Relaxed structures from a DFT study of Bi on Si's site at the perfect screw dislocation in Si (Fd-3m)

They can include metastable forms and reference structures, such as a clean host or a free molecule. Learned potentials proposed many of the starting structures, and made any amorphous part.

The defect in the dipole's cell (BiSi575, net moment 1 μB), relaxed in r2SCAN:
576
Lattice="20.3435 -18.8596 1.9249 19.8426 18.8596 -1.9245 0 0 15.3992" pbc="T T T"
Si 28.885 9.825 -0.942
Si 13.284 8.962 -0.696
Si 26.652 9.078 -0.724
Si 13.278 6.607 -0.629
Si 15.507 9.762 -0.559
Si 24.411 13.011 -0.571
Si 17.763 5.871 -0.463
Si 24.435 5.927 -0.524
Si 19.973 9.036 -0.495
Si 22.194 9.843 -0.532
Si 15.509 12.117 -0.532
Si 22.189 12.202 -0.485
Si 17.725 12.926 -0.453
Si 19.98 6.68 -0.449
Si 17.788 3.518 -0.32
Si 17.706 15.282 -0.326
Si 19.915 16.101 -0.298
Si 19.853 18.452 -0.051
Si 15.734 0.362 -0.028
Si 39.067 0.379 0
Si 13.569 -0.452 0.05
Si 5.594 0.444 0.081
Si 28.802 0.534 0.288
Si 24.647 -3.505 0.391
Si 13.503 -2.81 0.363
Si 5.486 2.787 0.358
Si 34.753 3.563 0.36
Si 26.869 -2.699 0.526
Si 11.317 -3.698 0.648
Si 7.717 3.509 0.607
Si 11.304 -6.017 0.726
Bi 32.309 2.577 0.696
Si 7.709 5.883 0.702
Si 29.143 -6.676 0.831
Si 30.003 6.684 0.872
Si 30.014 9.042 0.936
Si 9.924 6.651 1.047
Si 9.925 9.014 0.966
Si 9.051 -6.677 1.053
Si 31.361 -5.91 1.174
Si 27.753 6.011 1.189
Si 12.162 9.756 1.185
Si 25.543 9.852 1.248
Si 31.356 -3.537 1.262
Si 12.202 2.678 1.349
Si 27.735 3.692 1.259
Si 14.409 5.842 1.343
Si 25.544 12.217 1.305
Si 6.762 -2.661 1.38
Si 16.632 6.639 1.437
Si 23.321 6.707 1.411
Si 16.628 8.994 1.384
Si 23.317 9.064 1.376
Si 18.848 9.801 1.429
Si 14.388 12.89 1.385
Si 4.545 -3.486 1.5
Si 33.603 -2.855 1.512
Si 25.554 2.794 1.535
Si 14.423 3.484 1.491
Si 21.102 5.9 1.483
Si 18.841 12.157 1.468
Si 21.058 12.965 1.462
Si 10.284 -0.547 1.604
Si 18.912 2.731 1.638
Si 21.121 3.544 1.618
Si 21.031 15.319 1.599
Si 33.49 -0.522 1.79
Si 25.504 0.434 1.838
Si 23.338 -0.383 1.915
Si 2.199 0.416 1.904
Si 12.404 0.355 1.884
Si 18.988 0.382 1.904
Si 35.698 0.354 1.885
Si 16.781 -0.433 1.955
Si 6.674 -0.337 2.028
Si 19.166 -16.129 2.177
Si 21.374 -15.307 2.199
Si 21.281 -3.538 2.207
Si 16.831 -2.785 2.187
Si 21.347 -12.952 2.334
Si 19.093 -6.692 2.34
Si 21.311 -5.89 2.348
Si 14.618 -3.588 2.293
Si 23.492 -2.724 2.251
Si 35.697 2.7 2.281
Si 4.362 3.576 2.284
Si 16.904 -12.191 2.38
Si 23.565 -12.148 2.408
Si 16.886 -9.839 2.431
Si 23.565 -9.79 2.439
Si 19.107 -9.045 2.383
Si 14.63 -5.942 2.425
Si 14.68 -12.97 2.471
Si 25.792 -6.627 2.509
Si 10.153 -2.769 2.516
Si 12.409 -9.086 2.633
Si 25.785 -8.983 2.574
Si 12.414 -6.737 2.638
Si 28.042 -3.492 2.572
Si 28.029 -5.862 2.694
Si 8.812 2.869 2.654
Si 28.804 0.576 2.819
Si 31.12 5.976 2.781
Si 8.709 0.563 2.931
Si 30.969 3.667 2.887
Si 28.886 9.841 2.919
Si 7.932 -5.86 3.043
Si 11.058 5.848 3.04
Si 32.511 -6.754 3.098
Si 7.945 -3.492 3.158
Si 30.253 -2.767 3.206
Si 28.79 2.884 3.165
Si 11.06 3.482 3.182
Si 13.283 6.631 3.227
Si 26.654 6.724 3.173
Si 13.279 8.992 3.16
Si 26.657 9.08 3.155
Si 24.433 5.932 3.336
Si 15.508 9.768 3.293
Si 22.192 9.836 3.315
Si 15.504 12.121 3.321
Si 24.409 13 3.267
Si 34.727 -3.619 3.436
Si 17.757 5.861 3.384
Si 19.976 6.672 3.397
Si 19.972 9.028 3.352
Si 22.189 12.193 3.36
Si 17.719 12.935 3.398
Si 36.93 -2.791 3.537
Si 3.396 -2.718 3.481
Si 15.562 2.695 3.473
Si 17.778 3.506 3.524
Si 24.445 3.577 3.463
Si 17.699 15.293 3.528
Si 22.238 2.765 3.564
Si 19.909 16.104 3.557
Si 26.768 -0.335 3.714
Si 3.242 -0.378 3.819
Si 36.873 -0.434 3.766
Si 15.605 0.354 3.829
Si 22.292 0.415 3.83
Si 32.494 0.364 3.814
Si 39.083 0.381 3.826
Si 19.832 18.454 3.822
Si 13.38 -0.459 3.932
Si 20.102 -0.404 3.857
Si 5.406 0.438 3.899
Si 22.498 -16.094 4.099
Si 17.952 -3.568 4.127
Si 20.163 -2.755 4.103
Si 30.383 -0.546 4.127
Si 18.064 -15.348 4.152
Si 24.639 -3.486 4.238
Si 13.489 -2.802 4.212
Si 5.473 2.796 4.209
Si 34.514 3.496 4.244
Si 18.009 -12.988 4.284
Si 24.687 -12.93 4.335
Si 20.229 -12.179 4.27
Si 20.222 -9.821 4.311
Si 15.755 -6.72 4.339
Si 22.44 -6.657 4.298
Si 17.974 -5.922 4.26
Si 15.759 -9.074 4.374
Si 22.445 -9.016 4.35
Si 24.663 -5.849 4.39
Si 26.859 -2.664 4.353
Si 13.541 -12.224 4.458
Si 26.91 -12.149 4.504
Si 13.537 -9.872 4.514
Si 26.911 -9.794 4.515
Si 11.257 -3.522 4.463
Si 32.295 2.675 4.465
Si 7.658 3.686 4.493
Si 11.263 -5.896 4.563
Si 7.669 6.005 4.567
Si 29.149 -6.684 4.684
Si 29.14 -9.043 4.76
Si 29.991 6.723 4.76
Si 9.93 9.025 4.816
Si 30.003 9.07 4.808
Si 9.046 -6.658 4.911
Si 9.922 6.667 4.891
Si 31.402 -6.02 5.006
Si 31.415 -3.699 5.073
Si 27.786 5.905 5.061
Si 12.16 9.774 5.059
Si 25.527 9.877 5.098
Si 6.773 -2.693 5.2
Si 12.212 2.647 5.226
Si 27.741 3.53 5.194
Si 14.409 5.827 5.19
Si 16.632 8.985 5.229
Si 23.311 9.066 5.228
Si 25.53 12.23 5.159
Si 14.385 12.907 5.234
Si 4.553 -3.503 5.336
Si 33.602 -2.813 5.35
Si 14.431 3.466 5.344
Si 21.094 5.903 5.333
Si 16.633 6.629 5.285
Si 23.311 6.709 5.264
Si 18.851 9.799 5.275
Si 18.847 12.157 5.311
Si 21.066 12.967 5.308
Si 25.532 2.789 5.412
Si 21.045 15.324 5.442
Si 8.691 0.533 5.451
Si 18.904 2.732 5.484
Si 21.113 3.549 5.466
Si 33.662 -0.45 5.653
Si 6.572 -0.37 5.732
Si 18.969 0.382 5.73
Si 25.683 0.443 5.663
Si 35.827 0.361 5.749
Si 16.778 -0.435 5.758
Si 23.46 -0.376 5.76
Si 2.196 0.414 5.802
Si 12.3 0.323 5.878
Si 19.187 -16.129 6.035
Si 16.825 -2.784 6.028
Si 21.391 -15.314 6.052
Si 14.614 -3.59 6.139
Si 21.289 -3.532 6.062
Si 23.505 -2.718 6.11
Si 35.672 2.701 6.098
Si 4.363 3.575 6.141
Si 21.355 -12.958 6.183
Si 16.884 -12.21 6.233
Si 19.099 -9.05 6.236
Si 19.093 -6.694 6.194
Si 21.313 -5.888 6.2
Si 14.661 -13.009 6.34
Si 23.573 -12.153 6.258
Si 16.877 -9.852 6.283
Si 23.566 -9.797 6.289
Si 14.63 -5.943 6.268
Si 25.793 -9.015 6.418
Si 12.406 -6.721 6.442
Si 25.787 -6.652 6.353
Si 28.011 -3.5 6.395
Si 8.822 2.755 6.359
Si 12.403 -9.076 6.461
Si 28.012 -5.867 6.536
Si 10.162 -2.88 6.51
Si 31.111 3.494 6.479
Si 30.362 -0.573 6.649
Si 31.129 5.865 6.588
Si 10.266 -0.574 6.783
Si 28.876 9.848 6.779
Si 7.915 -5.855 6.904
Si 30.261 -2.882 6.915
Si 11.041 5.844 6.882
Si 32.505 -6.731 6.991
Si 7.914 -3.491 7.037
Si 11.029 3.477 7.003
Si 26.641 6.738 6.983
Si 13.285 8.96 7.001
Si 26.647 9.087 6.983
Si 28.901 2.761 7.098
Si 13.279 6.606 7.069
Si 15.509 9.757 7.134
Si 24.411 13.011 7.129
Si 17.763 5.869 7.237
Si 24.429 5.93 7.182
Si 19.973 9.035 7.204
Si 22.194 9.843 7.167
Si 15.512 12.111 7.155
Si 22.19 12.201 7.214
Si 17.726 12.926 7.243
Si 34.713 -3.597 7.276
Si 3.418 -2.721 7.322
Si 15.578 2.704 7.332
Si 24.421 3.576 7.325
Si 19.98 6.679 7.251
Si 36.922 -2.788 7.396
Si 22.218 2.764 7.414
Si 17.788 3.517 7.379
Si 17.708 15.281 7.368
Si 19.918 16.099 7.397
Si 32.401 0.326 7.535
Si 22.285 0.411 7.636
Si 19.857 18.45 7.642
Si 3.374 -0.378 7.675
Si 20.079 -0.407 7.685
Si 26.663 -0.372 7.707
Si 36.871 -0.437 7.665
Si 15.734 0.363 7.672
Si 39.061 0.382 7.7
Si 13.569 -0.451 7.75
Si 5.597 0.443 7.779
Si 20.153 -2.756 7.949
Si 22.497 -16.093 7.964
Si 18.041 -15.34 7.982
Si 17.941 -3.566 7.974
Si 28.782 0.531 7.985
Si 18.013 -12.986 8.129
Si 20.231 -12.18 8.115
Si 22.437 -6.664 8.147
Si 17.965 -5.921 8.108
Si 24.644 -3.507 8.091
Si 13.503 -2.808 8.063
Si 5.492 2.786 8.056
Si 34.521 3.47 8.085
Si 24.689 -12.93 8.195
Si 20.222 -9.824 8.158
Si 15.749 -9.079 8.223
Si 22.443 -9.021 8.198
Si 15.745 -6.722 8.189
Si 24.66 -5.865 8.237
Si 26.864 -2.699 8.228
Si 32.303 2.644 8.236
Si 13.519 -12.223 8.303
Si 7.721 3.509 8.306
Si 26.904 -12.129 8.403
Si 13.52 -9.86 8.361
Si 26.908 -9.779 8.393
Si 11.303 -6.012 8.429
Si 11.317 -3.695 8.35
Si 7.71 5.883 8.4
Si 29.145 -6.673 8.529
Si 29.144 -9.037 8.611
Si 30.012 6.679 8.576
Si 30.017 9.039 8.641
Si 9.925 6.65 8.746
Si 9.925 9.012 8.663
Si 9.047 -6.66 8.764
Si 31.361 -5.909 8.87
Si 27.76 6.008 8.888
Si 12.162 9.753 8.882
Si 31.357 -3.535 8.957
Si 12.202 2.679 9.049
Si 27.744 3.687 8.966
Si 14.408 5.842 9.042
Si 25.539 9.857 8.953
Si 25.542 12.221 9.008
Si 6.763 -2.66 9.081
Si 16.632 6.638 9.135
Si 23.317 6.71 9.115
Si 16.628 8.993 9.08
Si 23.314 9.067 9.079
Si 18.847 9.801 9.127
Si 14.392 12.878 9.065
Si 4.546 -3.486 9.2
Si 33.591 -2.816 9.204
Si 25.559 2.793 9.241
Si 14.423 3.485 9.191
Si 21.1 5.901 9.185
Si 18.841 12.156 9.165
Si 21.058 12.964 9.16
Si 10.284 -0.545 9.305
Si 18.905 2.731 9.341
Si 21.112 3.545 9.323
Si 21.031 15.318 9.297
Si 33.477 -0.471 9.479
Si 25.498 0.433 9.542
Si 23.333 -0.385 9.618
Si 2.201 0.415 9.6
Si 12.404 0.356 9.584
Si 18.987 0.381 9.605
Si 35.7 0.353 9.595
Si 16.78 -0.433 9.655
Si 6.675 -0.336 9.727
Si 19.157 -16.126 9.877
Si 21.368 -15.307 9.899
Si 21.277 -3.543 9.907
Si 16.831 -2.786 9.887
Si 21.347 -12.952 10.033
Si 19.087 -6.702 10.04
Si 21.305 -5.897 10.048
Si 14.618 -3.588 9.993
Si 23.487 -2.727 9.951
Si 35.656 2.697 9.956
Si 4.365 3.575 9.98
Si 16.879 -12.221 10.078
Si 23.565 -12.149 10.107
Si 16.873 -9.862 10.129
Si 23.564 -9.792 10.139
Si 19.095 -9.058 10.083
Si 14.63 -5.942 10.126
Si 14.655 -13.026 10.172
Si 25.789 -6.631 10.208
Si 10.152 -2.766 10.218
Si 12.41 -9.085 10.334
Si 25.784 -8.986 10.274
Si 12.414 -6.737 10.339
Si 28.037 -3.501 10.27
Si 31.152 3.48 10.276
Si 28.026 -5.869 10.393
Si 8.813 2.869 10.354
Si 31.15 5.849 10.424
Si 28.8 0.558 10.505
Si 8.709 0.564 10.632
Si 28.887 9.84 10.615
Si 11.058 5.848 10.74
Si 32.511 -6.758 10.792
Si 7.928 -5.849 10.75
Si 28.903 2.863 10.801
Si 7.943 -3.484 10.863
Si 30.249 -2.788 10.901
Si 11.06 3.483 10.882
Si 13.282 6.631 10.926
Si 26.658 6.72 10.871
Si 13.278 8.993 10.859
Si 26.659 9.078 10.855
Si 24.435 5.932 11.036
Si 15.508 9.767 10.989
Si 22.189 9.838 11.016
Si 15.504 12.12 11.012
Si 24.406 13.002 10.969
Si 34.733 -3.636 11.1
Si 17.755 5.864 11.085
Si 19.973 6.674 11.098
Si 19.969 9.03 11.053
Si 22.186 12.195 11.062
Si 17.72 12.932 11.097
Si 36.934 -2.798 11.232
Si 3.396 -2.718 11.18
Si 15.559 2.696 11.174
Si 17.774 3.508 11.227
Si 24.443 3.577 11.16
Si 17.699 15.288 11.225
Si 22.236 2.764 11.264
Si 19.909 16.102 11.254
Si 26.768 -0.345 11.412
Si 3.242 -0.378 11.517
Si 36.888 -0.443 11.459
Si 32.502 0.333 11.529
Si 15.605 0.354 11.53
Si 22.29 0.414 11.532
Si 39.093 0.377 11.52
Si 19.835 18.451 11.521
Si 13.379 -0.459 11.632
Si 20.101 -0.406 11.559
Si 5.406 0.438 11.598
Si 22.502 -16.095 11.793
Si 18.032 -15.349 11.836
Si 17.951 -3.571 11.827
Si 20.162 -2.757 11.803
Si 30.38 -0.57 11.81
Si 24.633 -3.492 11.936
Si 13.489 -2.802 11.912
Si 5.473 2.796 11.908
Si 34.519 3.488 11.942
Si 18.005 -12.992 11.98
Si 24.687 -12.932 12.034
Si 20.225 -12.182 11.968
Si 20.218 -9.825 12.009
Si 22.441 -9.02 12.049
Si 15.754 -6.726 12.037
Si 22.436 -6.661 11.997
Si 17.972 -5.925 11.959
Si 26.853 -2.675 12.05
Si 13.535 -12.24 12.144
Si 15.755 -9.083 12.071
Si 24.659 -5.855 12.089
Si 32.305 2.657 12.092
Si 26.91 -12.152 12.203
Si 13.536 -9.886 12.21
Si 26.909 -9.798 12.214
Si 11.257 -3.522 12.163
Si 7.657 3.686 12.193
Si 11.263 -5.896 12.262
Si 7.668 6.004 12.267
Si 29.146 -6.693 12.382
Si 30.014 6.668 12.409
Si 29.139 -9.05 12.458
Si 9.929 9.023 12.516
Si 30.014 9.029 12.479
Si 9.046 -6.658 12.612
Si 9.921 6.666 12.592
Si 31.4 -6.035 12.703
Si 27.801 5.888 12.748
Si 31.413 -3.718 12.768
Si 27.788 3.511 12.836
Si 12.159 9.771 12.761
Si 25.528 9.875 12.796
Si 6.77 -2.689 12.903
Si 12.211 2.648 12.927
Si 14.407 5.829 12.89
Si 16.628 8.991 12.931
Si 23.311 9.066 12.927
Si 25.529 12.229 12.858
Si 14.391 12.891 12.935
Si 4.55 -3.501 13.038
Si 33.624 -2.886 13.024
Si 14.43 3.467 13.045
Si 21.095 5.904 13.033
Si 16.631 6.634 12.987
Si 23.312 6.709 12.962
Si 18.849 9.8 12.977
Si 18.845 12.157 13.013
Si 21.063 12.969 13.009
Si 25.562 2.784 13.085
Si 21.041 15.325 13.144
Si 8.689 0.533 13.152
Si 18.903 2.733 13.183
Si 21.112 3.549 13.164
Si 33.718 -0.549 13.291
Si 6.569 -0.367 13.434
Si 35.849 0.345 13.444
Si 18.967 0.382 13.43
Si 25.691 0.44 13.359
Si 16.777 -0.436 13.458
Si 23.465 -0.377 13.459
Si 2.197 0.413 13.501
Si 12.299 0.324 13.578
Si 19.187 -16.132 13.708
Si 21.39 -15.315 13.738
Si 16.824 -2.786 13.727
Si 14.613 -3.593 13.838
Si 21.289 -3.533 13.761
Si 23.506 -2.719 13.809
Si 35.723 2.696 13.76
Si 4.359 3.574 13.839
Si 21.354 -12.96 13.879
Si 16.883 -12.213 13.93
Si 19.098 -9.052 13.935
Si 19.092 -6.695 13.893
Si 21.313 -5.889 13.9
Si 14.661 -13.015 14.029
Si 23.571 -12.157 13.956
Si 16.876 -9.855 13.981
Si 23.563 -9.802 13.987
Si 14.63 -5.947 13.965
Si 31.048 3.52 14.042
Si 25.789 -9.023 14.117
Si 12.406 -6.728 14.139
Si 25.78 -6.664 14.052
Si 27.995 -3.526 14.089
Si 8.82 2.755 14.06
Si 12.404 -9.084 14.153
Si 28.003 -5.887 14.236
Si 10.162 -2.88 14.209
Si 30.324 -0.629 14.32
Si 31.131 5.872 14.278
Si 10.265 -0.575 14.483
Si 7.914 -5.856 14.602
Si 30.242 -2.926 14.61
Si 11.041 5.845 14.583
Si 32.505 -6.734 14.693
Si 7.914 -3.492 14.737
Si 11.027 3.477 14.704
Si 26.649 6.729 14.671
Si 28.888 2.76 14.78
Si 34.722 -3.621 14.976
Si 3.414 -2.72 15.023
Si 15.578 2.703 15.032
Si 24.44 3.572 15.004
Si 36.925 -2.796 15.096
Si 32.438 0.028 15.149
Si 22.23 2.764 15.105
Si 22.288 0.411 15.333
Si 3.371 -0.377 15.377
Si 20.081 -0.406 15.383
Si 26.677 -0.37 15.404
Si 36.879 -0.446 15.366
Si 20.155 -2.755 15.648
Si 22.492 -16.093 15.658
Si 18.078 -15.339 15.666
Si 17.942 -3.565 15.673
Si 18.017 -12.983 15.826
Si 20.234 -12.178 15.813
Si 22.439 -6.663 15.847
Si 17.966 -5.92 15.808
Si 24.688 -12.931 15.894
Si 20.225 -9.822 15.857
Si 15.752 -9.079 15.922
Si 22.445 -9.019 15.897
Si 15.745 -6.722 15.888
Si 24.662 -5.864 15.937
Si 13.524 -12.223 15.992
Si 26.903 -12.131 16.103
Si 13.521 -9.859 16.058
Si 26.907 -9.781 16.093
Si 29.143 -9.039 16.312
